Computed values

With r2SCAN meta-GGA, we obtain for a Siᵢ center in Ta₄N₅ (I4/m, No. 87) (remark: not checked against measurements) a Si defect formation energy (reference: elemental bulk Si) of 2.75 eV.

With RPBE on rescaled r2SCAN geometries, we obtain for N bound to a monovacancy in titanium (P6₃/mmc, No. 194) (N next to 6 Ti, including the vacancy's formation, N taken from NH3 with release of H2) (remark: not checked against measurements; a site further from the vacancy may bind it more) a solution energy E_sol excluding zero-point energy of -0.40 eV and an E_sol incl. r2SCAN ZPE of -0.80 eV.

Calculations on Zn on Cu's site in CuAl2 (I4/mcm) (rich limits set by the pure elements or spontaneous vacancies, ignoring other compounds) with r2SCAN meta-GGA (remark: not checked against measurements) yield a solution energy of Zn under Cu-rich conditions, relative to bulk Zn of 0.61 eV and a solution energy of Zn under Al-rich conditions, relative to bulk Zn of 0.13 eV.

With PBEsol on r2SCAN geometries, we obtain for an added potassium atom in sp²-hybridized amorphous BN (charge +1, Fermi level at mid-gap, mean over cells' lowest sites) (remark: not checked against measurements; the glass is a bond-switching model; the guest binds to a flaw of the glass in some cells; the glass settled further in some cells; this method may prefer other sites) a formation energy in the K-rich limit (bulk K reference) of -2.10 eV and an E_sol (ref. free K atom) of -3.02 eV.

With PBE0-D3(BJ) on r2SCAN+rVV10 geometries, we obtain for one Ne atom in amorphous SiO2 of ordinary density, built by bond switching (at one cell's lowest site, centred 3.11 Å from the nearest atom of the undisturbed glass, closest contact Ne to O 3.11 Å) (remark: not checked against measurements; the glass is a bond-switching model) an insertion energy (from the gas phase, negative when bound) of -0.09 eV.

Calculations on a Nᵢ center in tungsten (Im3̄m, No. 229) (most stable site, N next to 6 W, N taken from N2 gas) with RPBE on rescaled r2SCAN geometries (remark: the same calculation in r2SCAN missed its lab check on heats of solution) yield a solution energy E_sol excluding zero-point energy of 1.79 eV and an E_sol incl. r2SCAN ZPE of 1.82 eV.

Calculations on one NH3 molecule in a-SiOCN (11 at.% H, Si₄₀O₄₀N₁₈C₁₀H₁₄ supercell) (at one cell's lowest site, centred 2.33 Å from the nearest atom of the undisturbed glass, closest contact N to Si 2.01 Å) with r2SCAN+rVV10 (remark: not checked against measurements; the glass is a bond-switching model) yield an insertion energy (from the gas phase, negative when bound) of -0.89 eV and a zero-point energy correction to the solution energy of 0.16 eV.

Calculations on one H2O molecule in OSG (SiCOH) with one methyl group per Si atom (modeled as Si₂₂C₂₂O₃₃H₆₆) (at one cell's lowest site, centred 2.04 Å from the nearest atom of the undisturbed glass, closest contact H to O 1.90 Å) with r2SCAN on r2SCAN+rVV10 geometries (remark: not checked against measurements; the glass is a bond-switching model) yield an insertion energy (from the gas phase, negative when bound) of -0.41 eV.

Calculations on one H2 molecule in TiSi₂O₆ glass (at one cell's lowest site, centred 3.01 Å from the nearest atom of the undisturbed glass, closest contact H to O 2.72 Å) with rev-vdW-DF2 on r2SCAN+rVV10 geometries (remark: not checked against measurements; a learned potential made the glass) yield an insertion energy (from the gas phase, negative when bound) of -0.14 eV.

With r2SCAN+rVV10 on rescaled r2SCAN geometries, we obtain for H trapped at a vacancy of Si in TiSi2 (Fddd) (H next to 1 Si and 2 Ti, including the vacancy's formation, H taken from H2 gas, removed Si referred to the pure element) (remark: not checked against measurements) a solution energy E_sol excluding zero-point energy of 2.33 eV and an E_sol incl. r2SCAN ZPE of 2.36 eV.

With RPBE on r2SCAN geometries, we obtain for a Ru_N center in tungsten mononitride (Pm3̄m, No. 221) (remark: not checked against measurements) a solution energy of Ru relative to bulk Ru and N₂ of 2.39 eV.

Calculations on an extra Rh atom in OSG (SiCOH) with a methyl group on every Si (charge +1, Fermi level at mid-gap, mean over cells' lowest sites) with PBEsol on r2SCAN geometries (remark: not checked against measurements; the glass is a bond-switching model; this method may prefer other sites) yield a formation energy in the Rh-rich limit (bulk Rh reference) of 4.67 eV and an E_sol (ref. free Rh atom) of -2.00 eV.

Calculations on H bound to a monovacancy in iron (Im3̄m, No. 229) (ferromagnetic, H next to 5 Fe, including the vacancy's formation, H taken from H2 gas) with r2SCAN on rescaled RPBE geometries (remark: not checked against measurements; this functional tends to overestimate metals' moments) yield a solution energy E_sol excluding zero-point energy of 1.68 eV and an energy of solution E_sol corrected for zero-point vibrations using RPBE frequencies of 1.68 eV.

Calculations on interstitial Al in MoC (P-6m2) with PBEsol on r2SCAN geometries (remark: not checked against measurements) yield an Al defect formation energy (reference: elemental bulk Al) of 5.73 eV.

With r2SCAN meta-GGA, we obtain for a Si_N center in dimolybdenum nitride (I4₁/amd, No. 141) (remark: not checked against measurements; the host's order may not be its lowest; the perfect host can distort, which makes this less sure) a solution energy of Si relative to bulk Si and N₂ of 4.02 eV.

With optB86b-vdW on r2SCAN geometries, we obtain for Ag on Ti's site in TiC (Fm-3m) (remark: not checked against measurements) a defect formation energy of dissolved Ag, chemical potentials fixed by bulk Ag and bulk Ti of 7.45 eV.

With r2SCAN meta-GGA, we obtain for interstitial O in Ru2Al3 (I4/mmm) (most stable site, O next to 3 Al and 1 Ru, O taken from H2O with release of H2) (remark: not checked against measurements) a solution energy E_sol excluding zero-point energy of 1.31 eV and a dissolution energy including zero-point vibrational energy of 1.10 eV.

Calculations on O bound to a monovacancy in platinum (Fm3̄m, No. 225) (O next to 3 Pt, including the vacancy's formation, O taken from H2O with release of H2) with r2SCAN meta-GGA (remark: not checked against measurements; run without spin, though r2SCAN would give the crystal moments) yield a solution energy E_sol excluding zero-point energy of 3.54 eV and a dissolution energy including zero-point vibrational energy of 3.33 eV.

With PBEsol on r2SCAN geometries, we obtain for Mg_i in amorphous Ti₄₂Si₈N₅₀ (relaxed from the largest voids, mean over sites) (remark: not checked against measurements; a learned potential made the glass) a formation energy in the Mg-rich limit (bulk Mg reference) of -0.77 eV.

Calculations on one Cl2 molecule in Si₄O₅N₂ glass (at one cell's lowest site, centred 2.89 Å from the nearest atom of the undisturbed glass, closest contact Cl to O 3.02 Å) with r2SCAN on r2SCAN+rVV10 geometries (remark: not checked against measurements; a learned potential made the glass; for the intact gas, which may also react with the glass) yield an insertion energy (from the gas phase, negative when bound) of -0.05 eV.

Calculations on an extra Ga atom in borosilicate glass with four B to 15 Si (charge 0, mean over cells' lowest sites) with HSE06 on r2SCAN geometries (remark: not checked against measurements; the glass is a bond-switching model) yield an E_sol (ref. free Ga atom) of -0.18 eV.

With r2SCAN meta-GGA, we obtain for O trapped at a vacancy of Si in Ti5Si3 (P63/mcm) (O next to 3 Ti, including the vacancy's formation, O taken from O2 gas, removed Si referred to the pure element) (remark: not checked against measurements; a site further from the vacancy may bind it more) a solution energy E_sol excluding zero-point energy of -0.87 eV and a dissolution energy including zero-point vibrational energy of -0.86 eV.

Calculations on a Mo_W center in ditungsten carbide (P3̄1m, No. 162) with RPBE on r2SCAN geometries (remark: not checked against measurements) yield a defect formation energy of dissolved Mo, chemical potentials fixed by bulk Mo and bulk W of -0.23 eV.

Calculations on Rh_i in amorphous HfO₂ (charge +2, Fermi level at mid-gap, mean over cells' lowest sites) with r2SCAN meta-GGA (remark: not checked against measurements; a learned potential made the glass; the glass settled further in some cells) yield a formation energy in the Rh-rich limit (bulk Rh reference) of 2.65 eV and an E_sol (ref. free Rh atom) of -2.76 eV.

Calculations on Al_i in amorphous Cu₅₀Zr₅₀ (relaxed from the largest voids, mean over sites) with RPBE on r2SCAN geometries (remark: not checked against measurements; a learned potential made the glass) yield a formation energy in the Al-rich limit (bulk Al reference) of -0.24 eV.

With optB86b-vdW on r2SCAN geometries, we obtain for a Ru_V center in divanadium nitride (P3̄1m, No. 162) (rich limits set by the pure elements or spontaneous vacancies, ignoring other compounds) (remark: not checked against measurements) a solution energy of Ru under V-rich conditions, relative to bulk Ru of 2.03 eV and a solution energy of Ru under N-rich conditions, relative to bulk Ru of 0.38 eV.

With r2SCAN meta-GGA, we obtain for C bound to the Al vacancy in nickel monoaluminide (Pm3̄m, No. 221) (C next to 5 Ni and 1 Al, host Ni displaced off the lattice sites, including the vacancy's formation, C taken from CH4 with release of H2, removed Al referred to the pure element) (remark: not checked against measurements) a solution energy E_sol excluding zero-point energy of 5.47 eV and a dissolution energy including zero-point vibrational energy of 4.91 eV.

With r2SCAN+rVV10 on rescaled r2SCAN geometries, we obtain for a Cᵢ center in Ni₂Al₃ (P3̄m1, No. 164) (most stable site, C next to 1 Ni and 4 Al, C taken from diamond) (remark: not checked against measurements) a solution energy E_sol excluding zero-point energy of 2.92 eV.

With RPBE on rescaled r2SCAN geometries, we obtain for P bound to a monovacancy in iridium (Fm3̄m, No. 225) (P next to 12 Ir, including the vacancy's formation, P taken from P2 gas) (remark: not checked against measurements) a solution energy E_sol excluding zero-point energy of 0.47 eV and an E_sol incl. r2SCAN ZPE of 0.48 eV.

With optB86b-vdW on r2SCAN geometries, we obtain for an Ag_C center in Ti₂AlC (P6₃/mmc, No. 194) (remark: not checked against measurements) a solution energy of Ag relative to bulk Ag and diamond of 4.44 eV.

Calculations on Ru_i in amorphous WSi₂ (relaxed from the largest voids, mean over sites) with r2SCAN meta-GGA (remark: not checked against measurements; a learned potential made the glass) yield a formation energy in the Ru-rich limit (bulk Ru reference) of -1.37 eV.

With optB86b-vdW on r2SCAN geometries, we obtain for a W_Ti center in RuTi (Pm3̄m, No. 221) (rich limits set by the pure elements or spontaneous vacancies, ignoring other compounds) (remark: not checked against measurements) a solution energy of W under Ru-rich conditions, relative to bulk W of 0.27 eV and a solution energy of W under Ti-rich conditions, relative to bulk W of 1.80 eV.